monoclinic NbAlO4 was studied in PBEsol, at 300 K with vibrations, where its PBEsol volume at 300 K including vibrational effects equals 11.85 Å³ per atom.
BiKRb2Br6 in Fm-3m was studied in the Bethe-Salpeter equation (on r²SCAN's bands), where its BSE-calculated electron–hole binding energy of the lowest-lying spin-singlet exciton equals 0.990 eV, its splitting between the lowest singlet and the lowest bright exciton equals 0.000 meV and its exciton singlet–triplet splitting equals 737.4 meV.
Within optB86b-vdW, MgNaN in P4/nmm is found to have a formation enthalpy of -0.4 eV/atom.
Within r²SCAN, TcZrAs in P-62m is found to have a formation enthalpy of -0.9 eV/atom.
Within r²SCAN+rVV10, ordered ZrI1.5Br0.5 in Pmn2_1 (remark: or more) is found to have a heaviest principal electron mass of 50 m_0.
RbTeSe in Cm was studied in r²SCAN+rVV10, where its volume equals 39 Å³ per atom.
Within r²SCAN+rVV10, TaCu2TlS4 in Ama2 is found to have an electron density-of-states effective mass of 1.95 m_0, a lightest principal electron mass of 1.14 m_0, a heaviest principal electron mass of 1.64 m_0, an interband spacing to the next-higher band at the electron band edge of 0.13 eV, a m*_DOS,h of 1.94 m_0 and a minimum eigenvalue of the hole effective-mass tensor of 0.62 m_0.
Within r²SCAN, CrVP2 in P-6m2 is found to have a formation enthalpy of -0.6 eV/atom.
Hg3Ta8Li2H7 in I-4m2 (element: H) was studied in a learned potential, harmonic, on a structure that the potential relaxed and DFT didn't, where its lowest zone-center optical phonon frequency (MLIP, imaginary shown as negative) equals 28 1/cm, its maximum phonon frequency at Γ from a machine-learned interatomic potential (no NAC) equals 1570 1/cm, its lowest vibrational wavenumber among modes that double the unit cell (machine-learned force field, negative when imaginary) equals -34 1/cm, its wavenumber of the largest imaginary mode from a machine-learned force field (written as negative, 0 if absent) equals -34 1/cm and its phonon ω_max (MLIP) equals 1615 1/cm.
YB3O6 in C2/c was studied in r²SCAN+rVV10 (remark: without LO-TO splitting), where its highest-frequency Γ mode without LO–TO splitting equals 1457 1/cm.
Within r²SCAN with the coupling to phonons, Pt4IrCeSi in P4/mmm is found to have an electronic heat capacity coefficient γel (r2SCAN functional) of 8.41 mJ/(mol K²).
Mg2SrSb2 in P-3m1 was studied in HSE06, where its calculated minimum direct band gap equals 2.21 eV and its calculated energy gap including spin-orbit interaction equals 1.27 eV.
rock-salt NdP was studied in r²SCAN, where its ρ equals 5.64 g/cm³, its decomposition energy ΔEd (compound minus competing phases) equals -244 meV per atom and its N(EF) equals 0.08 per eV per atom. In experiments on it, the density is 5.847 g/cm³ (X-ray).
Within r²SCAN, FeCu2Ca3N4 in P-4m2 is found to have a total magnetic moment per atom of 0.0 Bohr magnetons per atom.
LaRh3B2 in P6/mmm was studied in r²SCAN, where its current spin polarisation (positive for majority spin) equals 0.0 %, its ħω_p (minimum over directions) equals 3.37 eV, its maximum plasma frequency over all directions equals 7.40 eV, its ρ × λ equals 10.8 10⁻¹⁶ Ω m², its product of bulk resistivity and mean free path along the most favourable axis equals 5.4 10⁻¹⁶ Ω m² and its ρ × λ (worst-case axis) equals 21.6 10⁻¹⁶ Ω m².
Within self-consistent phonons (a learned potential corrected by r²SCAN, on DFT's structure as the potential relaxed it when warm), scheelite-type WBaO4 in I4_1/a (temperature: 300) is found to have a SCPH lowest static phonon frequency of the superlattice at 300 K with an interatomic potential corrected to the r2SCAN level of 43 1/cm, a lowest static phonon frequency among unit-cell-doubling modes at 300 K from SCPH using an r²SCAN-corrected interatomic potential of 43 1/cm, a static SCPH frequency of the lowest zone-center optical mode at 300 K using an r2SCAN-corrected MLIP of 62 1/cm, a vibrational anharmonicity σ at 300 K calculated by SCPH with an r2SCAN-corrected machine-learning force field of 0.21, a mean atomic volume at 300 K by SCPH with an r²SCAN-corrected machine-learned force field of 17.05 Å³ per atom and a vibrational free energy F_vib at T = 300 K (SCPH, r²SCAN-corrected ML potential) of 22.9 meV per atom.
Ir4Rh5Ti in P4/mmm was studied in r²SCAN, where its formation enthalpy equals -0.3 eV/atom.
Within r²SCAN, Pd3B in Pnma is found to have a Fermi velocity of 5.21 10⁵ m/s.
Within r²SCAN, LuCoC2 in Amm2 is found to have a width of the transparency window above the lowest plasmon of 0.00 eV, a lowest plasma energy ħω_p over all polarisations of 2.07 eV and a −Re(ε)/Im(ε) at a wavelength of 633 nm of 0.00.
Within r²SCAN, PdNa2O3 in C2/m (remark: without LO-TO splitting) is found to have a highest-frequency Γ mode without LO–TO splitting of 554 1/cm.
TiSr2GeO6 in P4/mmm was studied in r²SCAN, where its calculated band gap equals 2.2 eV.
Within r²SCAN, ZnGeP2 in Pmc2_1 is found to have a ρ of 4.17 g/cm³, a decomposition energy ΔEd (compound minus competing phases) of 25 meV per atom and a cohesive energy Ec of 3.30 eV/atom. As measured, ZnGeP2 (I-42d) has a density of 4.12 g/cm³ (single crystal).
SnMgLi in P6_3/mmc was studied in r²SCAN+rVV10, where its flat-surface solar absorptance equals 34 %, its −Re(ε)/Im(ε) at a wavelength of 1064 nm equals 0.92, its R(1064 nm) equals 61 %, its visible light transmittance of a film 10 nm thick equals 13 % and its difference in reflectivity between polarization directions at a wavelength of 1064 nm equals 50 points.
Within r²SCAN, Au2P3 in C2/m is found to have a ρ of 8.42 g/cm³, a decomposition energy ΔEd (compound minus competing phases) of -36 meV per atom, a cohesive energy Ec of 3.57 eV/atom and a N(EF) of 0.02 per eV per atom.